Computed values

m-hafnium oxide, Ba substitutional on Hf complexed with an O vacancy, charge +1, spin 1/2, on the O site with 3 Hf at a mean 2.08 Å, about C1 symmetry, nucleus: Hf with 7 O at 2.05 to 2.19 Å, 2.07 Å from the atom with the most spin by HSE06 hybrid DFT (remark: this charge is never the stable one; the isotropic part lacks core polarization) => principal ¹⁷⁷Hf hyperfine value (smallest in size) -24.2 MHz, principal ¹⁷⁷Hf hyperfine value (middle in size) -25.8 MHz, principal ¹⁷⁷Hf hyperfine value (largest in size) -26.6 MHz